Formula & Symmetry & Functional & Theoretical smallest direct gap [eV] \\
\hline
As$_5$B$_2$Ga$_3$ & Imm2 & BEEF-vdW & 0.570 \\